First-principles data

According to PBEsol+DMFT, a (110) slab of Fe3 Pd2 Pt1 (space group Pmmm) (d_slab = 4.3 Å) has a largest local d moment surviving at long times in the paramagnet of 2.842 Bohr magnetons and a largest instantaneous d-electron local moment of 2.970 Bohr magnetons.
At the WC level, a neutral V_Ru center in Co1 Mo1 Ru1 Ti3 (space group P4mm) (24-atom supercell) shows a near-Fermi-level density of states (DOS, window half-width ≈ 0.4 eV) of 0.944 states/eV per atom, a spin polarization near the Fermi level of -0.55 %, a net spin magnetization integrated over the cell of 1.095 Bohr magnetons and a maximum local spin moment of 0.471 Bohr magnetons.
According to MVS, Pb8 Se5 Te3 (space group C2/m) has a calculated widest gap in the density of states around E_F of 0.930 eV and a calculated occupied-unoccupied gap of 0.930 eV.
According to r²SCAN, a (001) slab of Fe1 O5 Ti2 (space group Cmcm) (d_slab = 20.0 Å) has a surface formation energy of 1.24 J m⁻².
At the r²SCAN level, a (001) slab of Co1 Ni1 Si1 (space group Pnma) (d_slab = 3.5 Å) shows a near-Fermi-level density of states (DOS, window half-width ≈ 0.2 eV) of 0.650 states/eV per atom, a spin polarization near the Fermi level of -13.29 % and a maximum local spin moment of 1.572 Bohr magnetons.
According to PET-OMat-S (machine-learned potential), Hf2FePdSb2 (space group I-42d) has a bulk modulus K of 135 GPa.
At the HISS level, the (001) surface of IrCo (space group I41/amd) (3.7 Å film) (remark: doubtful) shows a total magnetic moment per atom of 1.82 Bohr magnetons per atom.
According to HSE06, a (110) slab of O1 Sr2 Te1 (space group Cmcm) (d_slab = 16.2 Å) has an IP of 4.75 eV.